Calculated properties

formula  symmetry  functional  remark  result
ZnNi2Hf  #194  r²SCAN  -  Ni NQCC (absolute value) 17.1 MHz; highest Ni NQR frequency 8.56 MHz; electric field gradient Vzz at Zn 7.16 ×10²¹ V/m²; η of the EFG at Zn 0.00; Zn NQCC (absolute value) 21.1 MHz; highest Zn NQR frequency 6.34 MHz
GaCdRbF6  #74  r²SCAN shifted to the HSE06 gap  -  refractive index along the a axis at 589 nm 1.47; refractive index at 589 nm for light polarized along b 1.47; refractive index for 589 nm light polarised parallel to the c-axis 1.46
Ga2TeSeS  #9  r²SCAN+rVV10  -  volume 26 A^3/atom
Sc5PdIn4  P4/mmm  r²SCAN  -  Sc 3d electron count per atom (filled states) 1.8; mean energy of the filled scandium 3d states measured from the Fermi level -1.70 eV; Pd 4d electron count per atom (filled states) 9.3; mean energy of the filled palladium 4d states measured from the Fermi level -3.84 eV; In 5s electron count per atom (filled states) 1.2; mean energy of the filled indium 5s states measured from the Fermi level -5.91 eV
Fe4O5F3  #2  HSE  -  calculated Eg (direct) 1.47 eV
NaGa(NH2)4  P21/c  r²SCAN+rVV10  -  elastic constant C44 4.5 GPa; elastic constant C55 5.8 GPa; elastic constant C66 3.1 GPa; elastic constant C15 0.6 GPa; elastic constant C25 -1.5 GPa; elastic constant C35 7.0 GPa
C24H34N4NiS4  #2  r²SCAN+rVV10  -  N 2p electron count per atom (filled states) 3.0; mean energy of the filled nitrogen 2p states measured from the valence band edge -5.05 eV; H 1s electron count per atom (filled states) 0.7; mean energy of the filled hydrogen 1s states measured from the valence band edge -6.12 eV; Ni 3d electron count per atom (filled states) 8.8; mean energy of the filled nickel 3d states measured from the valence band edge -1.01 eV
MnTlNaBr4  #11  r²SCAN+U+rVV10  -  mean energy of the filled bromine 4p states measured from the valence band edge -1.64 eV
Zr2CoPdZn  P21/m  r²SCAN  metallic, and in good metals electrons carry most of the heat  ratio of bulk modulus to shear modulus 3.70; vl 4.63 km/s; vt 2.07 km/s; Debye velocity 2.33 km/s; θ_Debye 270 K; minimum lattice thermal conductivity κ_min 0.74 W/mK
Ga2FeLa2Ge4  #139  r²SCAN  -  Ge 4p electron count per atom (filled states) 2.6; mean energy of the filled germanium 4p states measured from the Fermi level -3.41 eV
Al3CuHf2  #194  r²SCAN  -  imaginary part of the interband dielectric function at 0.5 eV 53; imaginary part of the interband dielectric function at 0.75 eV 46; imaginary part of the interband dielectric function at 1 eV 34; imaginary part of the interband dielectric function at 1.25 eV 25; imaginary part of the interband dielectric function at 1.5 eV 23; imaginary part of the interband dielectric function at 2 eV 23
Au3CuCa3  #12  r²SCAN  -  formation enthalpy -0.7 eV atom⁻¹